compound	symmetry	system	method	remark	result
Li6Ho(BO3)3	P21/c, #14	antisite Ho on the Li sublattice, crystallographic site 4e, x/a = 0.43, y/b = 0.0, z/c = 0.32	r2SCAN with HSE06 band edges	further charges may be stable; 4f levels left out	(2+/1+) CTL above the VBM 5.04 eV; (2+/1+) CTL below the CBM 1.55 eV; (1+/0) CTL above the VBM 5.11 eV; (1+/0) CTL below the CBM 1.48 eV; (0/2−) CTL above the VBM 5.90 eV; (0/2−) CTL below the CBM 0.69 eV
CaAgSbTe3	P21/m, #11	Li at the Ca position	DD-RSH-CAM	-	(0/1−) CTL above the VBM 0.00 eV; (0/1−) CTL below the CBM 1.23 eV
Cd4SeS3	R3m	interstitial H	HSE	-	(1+/0) CTL above the VBM 1.69 eV; (1+/0) CTL below the CBM 0.02 eV
Sr2Ge3O8	C2/m, #12	N at the O position, Wyck. 4i, x/a = 0.09, y/b = 0, z/c = 0.4	HSE	-	(1+/0) CTL above the VBM 0.73 eV; (1+/0) CTL below the CBM 3.93 eV; (0/1−) CTL above the VBM 1.96 eV; (0/1−) CTL below the CBM 2.70 eV
Rb5LiO2Te	P4/mmm	Te vacancy	r2SCAN+rVV10 with HSE06 band edges	further charges may be stable	(2+/1+) CTL above the VBM 0.56 eV; (2+/1+) CTL below the CBM 1.39 eV
cadmium sulfide	P63mc, #186	N at the S position, Wyckoff site 2b, x = 1/3, y = 2/3, z = 0.96	HSE	-	(3+/2+) CTL above the VBM 0.24 eV; (3+/2+) CTL below the CBM 1.93 eV; (0/1−) CTL above the VBM 0.61 eV; (0/1−) CTL below the CBM 1.56 eV
CaY2ZrO6	R3, #146	Ca vacancy	r2SCAN with HSE06 band edges	further charges may be stable	(1−/2−) CTL above the VBM 1.76 eV; (1−/2−) CTL below the CBM 4.47 eV
wurtzite gallium nitride	-	complex of Sn at the Ga position and Li at the Ga position	HSE	-	(1+/0) CTL above the VBM 0.27 eV; (1+/0) CTL below the CBM 2.93 eV; (0/1−) CTL above the VBM 0.81 eV; (0/1−) CTL below the CBM 2.38 eV
β-Ga2O3	C2/m	Ti on Ga's site next to interstitial O	HSE	-	(2+/1+) CTL above the VBM 0.71 eV; (2+/1+) CTL below the CBM 3.48 eV; (1+/1−) CTL above the VBM 2.44 eV; (1+/1−) CTL below the CBM 1.74 eV
MgZrN2	R-3m, #166	Li at the Mg position	HSE	-	(0/1−) CTL above the VBM 0.00 eV; (0/1−) CTL below the CBM 2.04 eV
In3AsSe6	P-1, #2	Ge at the As position	DD-RSH-CAM	-	(1+/1−) CTL above the VBM 0.95 eV; (1+/1−) CTL below the CBM 0.65 eV
HgGa4P4Se	R3m, #160	Si at the Ga position, 3a position with (x, y, z) = (0, 0, 0.8)	HSE	-	(1+/0) CTL above the VBM 1.63 eV; (1+/0) CTL below the CBM 0.00 eV
YCuS2	Pnma, #62	Cr at the Cu position	HSE	-	(1+/0) CTL above the VBM 0.95 eV; (1+/0) CTL below the CBM 1.72 eV
InSbSe	Cm, #8	F at the Se position, 2a position with (x, y, z) = (0.89, 0, 0.22)	r2SCAN+rVV10 with HSE06 band edges	further charges may be stable	(1+/1−) CTL above the VBM 1.03 eV; (1+/1−) CTL below the CBM 0.48 eV
Mg2SeS	P3m1	Se on S's site	r2SCAN with HSE06 band edges	Its formation energy is below zero at every Fermi level, so either the crystal takes up this defect in bulk, or a competing phase that would limit it isn't listed	(1+/0) CTL above the VBM 0.33 eV; (1+/0) CTL below the CBM 3.53 eV
GeSeS	P21/c, #14	Al at the Ge position	HSE	further charges may be stable	(0/1−) CTL above the VBM 0.52 eV; (0/1−) CTL below the CBM 2.09 eV
yttrium thiophosphate	I41/acd, #142	native Y interstitial	r2SCAN with HSE06 band edges	further charges may be stable	(3+/1+) CTL above the VBM 1.84 eV; (3+/1+) CTL below the CBM 1.37 eV
antifluorite magnesium stannide	Fm-3m, #225	H interstitial	r2SCAN with HSE06 band edges	further charges may be stable	(1+/1−) CTL above the VBM 0.12 eV; (1+/1−) CTL below the CBM 0.08 eV
BaPr2Sc2O7	P42/mnm, #136	N at the O position, crystallographic position 8j, x/a = 0.31, y/b = 0.31, z/c = 0.29	HSE	further charges may be stable; 4f levels left out	(3+/2+) CTL above the VBM 1.10 eV; (3+/2+) CTL below the CBM 4.08 eV; (2+/1+) CTL above the VBM 1.43 eV; (2+/1+) CTL below the CBM 3.74 eV; (1+/0) CTL above the VBM 1.66 eV; (1+/0) CTL below the CBM 3.52 eV
3C-silicon carbide	-	Ni at the Si position	r2SCAN with HSE06 band edges	-	(2+/1+) CTL above the VBM 0.47 eV; (2+/1+) CTL below the CBM 1.76 eV; (1+/0) CTL above the VBM 0.91 eV; (1+/0) CTL below the CBM 1.32 eV; (0/1−) CTL above the VBM 1.35 eV; (0/1−) CTL below the CBM 0.88 eV
LaMg2NbN4	Pmn21, #31	N vacancy, 4b (0.22, 0.66, 0.61)	HSE	further charges may be stable	(2+/1+) CTL above the VBM 0.92 eV; (2+/1+) CTL below the CBM 2.59 eV; (1+/0) CTL above the VBM 2.87 eV; (1+/0) CTL below the CBM 0.64 eV; (0/1−) CTL above the VBM 3.29 eV; (0/1−) CTL below the CBM 0.22 eV
PbSb2O6-type calcium metaantimonate	-	Li at the Ca position	r2SCAN with HSE06 band edges	-	(0/1−) CTL above the VBM 1.38 eV; (0/1−) CTL below the CBM 3.41 eV
KCdSb	P4/nmm, #129	Cd vacancy	HSE	-	(0/1−) CTL above the VBM 0.03 eV; (0/1−) CTL below the CBM 0.34 eV; (1−/2−) CTL above the VBM 0.12 eV; (1−/2−) CTL below the CBM 0.25 eV
β-silicon nitride	-	complex of Hf at the Si position and Hf at the Si position	HSE	-	(0/1−) CTL above the VBM 4.13 eV; (0/1−) CTL below the CBM 1.64 eV; (1−/2−) CTL above the VBM 4.81 eV; (1−/2−) CTL below the CBM 0.96 eV